EtSH adsorbed on dried amorphous SiO2, with strained, exposed Si and 1.4 free OH per nm², adsorbed as the whole molecule, 0.69 per square nanometre | RPA+rSE@PBEsol//r2SCAN+rVV10 (remark: the same calculation in CCSD(T)-corrected RPA+rSE missed its lab check; one small patch, and a learned potential made the glass; the surface is metastable, as it has a lower form; at best metastable, as a reacted form is lower in r2SCAN+rVV10) | adsorbate binding energy Eb (more negative = stronger binding): -0.99 eV
N₂H₄/Si(100)-p(2×2), clean surface with buckled dimers, adsorbed as the whole molecule, 0.85 per square nanometre | HSE06-D3//r2SCAN+rVV10 (remark: the same calculation in r2SCAN+rVV10 missed its lab check; at best metastable, as a reacted form is lower in r2SCAN+rVV10) | adsorbate binding energy Eb (more negative = stronger binding): -1.88 eV